First-principles data

1. trigonal TiPtTe4 (P-3m1), Sb replacing Pt (Sb_{Pt}), 1 in 4: rev-vdW-DF2 (remark: doubtful: it includes the strain energy of another functional's geometry) energy of substitution 1.36 eV
2. YCuW2O8 (P2/c), Pb substituting for Cu, 1 in 4: HSE06 calculated largest E_g near the Fermi energy 1.632 eV, calculated ε(lowest unoccupied) − ε(highest occupied) 0.000 eV, total magnetic moment per cell 1 μ_B, maximum site-projected spin moment 0.173 μ_B